AlH2(C5H7O2) at the Al/Co-terminated CoAl (110) surface, acac: acetylacetonate | detailed balance with unit sticking on rev-vdW-DF2 (remark: this method missed its lab check on binding energies; some starts fell apart, so it may be short-lived) | log10 of the desorption rate constant in s⁻¹ (200 °C) -18.6 | log10 of the desorption rate constant in s⁻¹ (300 °C) -12.3 | log10 of the desorption rate constant in s⁻¹ (400 °C) -7.8
the aqueous oxidation of the Ge-H bond of GeH(SiH3)F-H (a cluster model of SiGe) by peracetic acid, 3 further explicit waters, etchant at 1 mol/L, multistep oxidation | r²SCAN-D4/SMD//B3LYP-D4 (remark: this method missed its lab check; no saddle was found, so a constrained structure stands in for it) | Gibbs energy of the first transition state relative to the separated reactants (Ge-O forms, 25 °C) 26.5 kJ/mol